First-principles data

* 2H-silicon carbide (P63mc, no. 186), substitutional Au on the Si site, 6.25% Au-doped: WC (remark: doubtful: the moment doesn't fit the electron count, so bands are partly filled on this k-mesh) net μ_spin per cell 2.748 μ_B, maximum local spin moment 0.552 μ_B
* SnSiGe2 (Pmm2), neutral Ge vacancy (site 3 of 6), 32-atom cell: DFT (LDA) (remark: doubtful) net μ_spin per cell 0.000 μ_B
* triclinic As1 Ca1 Se3 (P1, no. 1), substitutional S on the As site (site 1 of 2), 1 out of 6: AM05 (remark: doubtful: the moment doesn't fit the electron count, so bands are partly filled on this k-mesh) net μ_spin per cell 0.584 μ_B, maximum local spin moment 0.112 μ_B
* A15 Nb3Ir, substitutional Mn on the Nb site, 1 out of 24: DFT-r2SCAN (remark: doubtful) net μ_spin per cell 3.059 μ_B